DFT results

NbNiSi2 in P4/nmm | DFT (PBEsol) | mean atomic volume 13.5 Å³/atom
AuAl in Pnma, #62 | vdW-DF-C09 (remark: doubtful: it relaxed to a cell whose proportions differ from the given one's by over 8%) | ΔHf -0.39 eV atom⁻¹; vs measured: AuAl (phase not stated): formation enthalpy = -18.5 kcal/mol (298 K)